Within r2SCAN ΔSCF on r2SCAN+rVV10 geometries, a surface Hf atom (bonded to 6 O, and to C of the adsorbate; 1.1 Å below the adsorbate-free surface's top heavy atom) beside intact adsorbed CO on hydroxylated monoclinic HfO2(001), with 7.6 bridging OH per nm² (coverage 0.95 per nm²) (remark: its lab check passed, but had no case like this; its calibration, in a metal, may not carry over; less sure for a transition metal in a compound) is found to have an E_B(Hf 4f7/2) (adsorbate-free surface E_vac = 0, calibrated to one experimental line) of 21.44 eV.